| formula | space group | method | remark | result |
|---|---|---|---|---|
| tetragonal intermetallic CoNi$_{2}$AuIn$_{2}$ | P$\bar{4}$m2 | DFT (LDA) | not the ground state | near-Fermi-level density of states (DOS, window half-width ≈ 0.2 eV) 1.336 states/eV per atom; degree of spin polarisation around E$_{F}$ -64.04 %; largest local spin magnetic moment μ$_{spin}$ 1.183 Bohr magnetons |
| Sn4SiC3 | P-6m2 | DFT-r2SCAN | doubtful: it includes the strain energy of another functional's geometry | formation energy per atom 1.44 eV per atom |